We ran r²SCAN on the PdCu3/ZnS(001) metal-semiconductor junction and found that its specific interfacial energy is 1.02 J/m2.